Computed values

We ran r²SCAN on Pd2LaGe (space group Pnma) and found that its density of electronic states g(E) within roughly 0.4 eV on either side of the Fermi level is 0.389 states/eV per atom.

When Mn_{Ir} in L12 Ir3Ti (1/24 substitution) is calculated with r²SCAN, the density of electronic states g(E) within roughly 0.4 eV on either side of the Fermi level is 0.688 states/eV per atom, the near-E_F spin polarization is -0.59 %, the total magnetization of the cell is 3.08 μ_B and the highest spin moment of any atom is 3.515 μ_B.

Experimentally, Co2MnSi (Fm-3m) has an ordered moment of 3.57 μB (Heusler, for Mn). We ran HSE12s on L21 Co2MnSi and found that its density of electronic states g(E) within roughly 0.4 eV on either side of the Fermi level is 0.538 states/eV per atom, its near-E_F spin polarization is -53.45 % and its highest spin moment of any atom is 3.747 μ_B.

When Al_{Sn} (4-fold site) in SnS (space group Amm2) (doped with 8.33% aluminum) is calculated with optB88-vdW, the density of electronic states g(E) within roughly 0.4 eV on either side of the Fermi level is 0.178 states/eV per atom.

When PtMoTi2 (space group P4/mmm) is calculated with r²SCAN, the density of electronic states g(E) within roughly 0.4 eV on either side of the Fermi level is 0.658 states/eV per atom.

We ran r²SCAN on Vac_{Co}^{0} (next to 10 Co and 2 Cr) in Co7Cr (space group Fm-3m) (32-site supercell) and found that its density of electronic states g(E) within roughly 0.4 eV on either side of the Fermi level is 0.923 states/eV per atom, its near-E_F spin polarization is -10.58 %, its total magnetization of the cell is 53.12 μ_B and its highest spin moment of any atom is 2.159 μ_B.

We ran rMS-RPBEl on Bi2MnTi4 (space group I4/mcm) and found that its density of electronic states g(E) within roughly 0.4 eV on either side of the Fermi level is 0.761 states/eV per atom, its near-E_F spin polarization is 13.64 % and its highest spin moment of any atom is 1.259 μ_B.

When Ti_{Cr} in Zn2Co2Cr (space group I4/mmm) (1/5 substitution) is calculated with r²SCAN, the density of electronic states g(E) within roughly 0.4 eV on either side of the Fermi level is 0.673 states/eV per atom.